{"compound": "Mg₄NiRh(10-15)", "space_group": "P6₂22, hexagonal", "system": "no spin", "method": "r2SCAN+rVV10", "E_surf [J/m^2]": 1.37}
{"compound": "ScMoSi(21-30)", "space_group": "P-62m, hexagonal", "method": "DFT (r2SCAN)", "E_surf [J/m^2]": 2.09}
{"compound": "Sr2ZnMoO6", "space_group": "P21/c", "system": "(011) surface", "method": "DFT (r2SCAN)", "E_surf [J/m^2]": 1.04}
{"compound": "CdAl₄As₄Se(11-20)", "space_group": "R3m, rhombohedral", "method": "r2SCAN+rVV10", "E_surf [J/m^2]": 0.84}
{"compound": "La₃N₂(10-11)", "space_group": "P-3m1, trigonal", "method": "r2SCAN+rVV10", "E_surf [J/m^2]": 0.93}
{"compound": "La₃Pd₄Sb₄(107)", "space_group": "Immm, orthorhombic", "method": "DFT (r2SCAN)", "E_surf [J/m^2]": 0.76}
{"compound": "SrLa₄Pt₄(110)", "space_group": "I4/m, tetragonal", "method": "DFT (r2SCAN)", "E_surf [J/m^2]": 0.71}
{"compound": "Ba4Mg(CN2)4F2", "space_group": "I-4", "system": "(110) surface", "method": "DFT (r2SCAN)", "E_surf [J/m^2]": 0.37}
{"compound": "Fe₂CoAl₄(111)", "space_group": "I4/mmm, tetragonal", "method": "DFT (r2SCAN)", "E_surf [J/m^2]": 1.97}
{"compound": "La(CN₂)F(010)", "space_group": "Cmcm, orthorhombic", "method": "r2SCAN+rVV10", "E_surf [J/m^2]": 0.93}
{"compound": "ordered In₀.₁₂₅Ga₀.₈₇₅N(023)", "space_group": "Cm, monoclinic", "method": "DFT (r2SCAN)", "E_surf [J/m^2]": 1.81}
{"compound": "ordered Mg₀.₈Zn₀.₂Se(110)", "space_group": "Cmc2₁, orthorhombic", "method": "DFT (r2SCAN)", "E_surf [J/m^2]": 0.47}
{"compound": "Mg₂MnNb₂O₈(311)", "space_group": "C2/c, monoclinic", "method": "r2SCAN+U", "E_surf [J/m^2]": 1.12}
{"compound": "Hf4ON", "space_group": "P21/c", "system": "(11-1) surface", "method": "r2SCAN+rVV10", "E_surf [J/m^2]": 2.45}
{"compound": "Mg3TeO6", "space_group": "R-3", "system": "(14-50) surface", "method": "DFT (r2SCAN)", "E_surf [J/m^2]": 1.51}
{"compound": "La₃YO(211)", "space_group": "Pm-3m, cubic", "method": "r2SCAN+rVV10", "E_surf [J/m^2]": 1.13}
{"compound": "Gd₇Ir₂Te₂(010)", "space_group": "Imm2, orthorhombic", "method": "r2SCAN+rVV10", "E_surf [J/m^2]": 0.93}
{"compound": "ZrVW(001)", "space_group": "Imma, orthorhombic", "method": "DFT (r2SCAN)", "E_surf [J/m^2]": 2.54}
{"compound": "Zr3CdO", "space_group": "Cmcm", "system": "(130) surface", "method": "DFT (r2SCAN)", "E_surf [J/m^2]": 1.57}
{"compound": "WIr2", "space_group": "Pnma", "system": "(103) surface", "method": "DFT (r2SCAN)", "E_surf [J/m^2]": 3.22}
{"compound": "CoPd₃Si₈(210)", "space_group": "Pm-3m, cubic", "system": "no spin", "method": "DFT-PBEsol", "E_surf [J/m^2]": 1.26}
{"compound": "Cu4ZnGe2S7", "space_group": "Cc", "system": "(31-1) surface", "method": "DFT (r2SCAN)", "remark": "may be polar", "E_surf [J/m^2]": 0.49}
{"compound": "Ba₁₂SrAu₇(10-10)", "space_group": "R-3, rhombohedral", "method": "DFT (r2SCAN)", "E_surf [J/m^2]": 0.43}
{"compound": "Bi₄GeSe₇(10-12)", "space_group": "P-3m1, trigonal", "method": "r2SCAN+rVV10", "E_surf [J/m^2]": 0.48}
{"compound": "Ni₄B₃(110)", "space_group": "C2/c, monoclinic", "system": "no spin", "method": "DFT (r2SCAN)", "E_surf [J/m^2]": 2.21}
{"compound": "Y₇V₈SbO₃₂(103)", "space_group": "I-4, tetragonal", "method": "DFT (r2SCAN)", "E_surf [J/m^2]": 0.97}
{"compound": "Cd₂InBi₅(010)", "space_group": "Cm, monoclinic", "method": "RPBE", "E_surf [J/m^2]": 0.15}
{"compound": "AgCuCdSnSe4", "space_group": "I-4", "system": "(114) surface", "method": "r2SCAN+rVV10", "E_surf [J/m^2]": 0.57}
{"compound": "Sr₃Ta₄O₁₂(301)", "space_group": "Im-3, cubic", "method": "r2SCAN+rVV10", "E_surf [J/m^2]": 1.46}
{"compound": "LiZnPS4", "space_group": "I-4", "system": "(100) surface", "method": "r2SCAN+rVV10", "E_surf [J/m^2]": 0.44}
{"compound": "Ta2Ni3Ge", "space_group": "P63/mmc", "system": "(11-22) surface", "method": "DFT (r2SCAN)", "E_surf [J/m^2]": 2.49}
{"compound": "Tl₂Pb₂Te₃(11-2)", "space_group": "C2/c, monoclinic", "method": "r2SCAN+rVV10", "remark": "perhaps lowered by a distortion", "E_surf [J/m^2]": 0.30}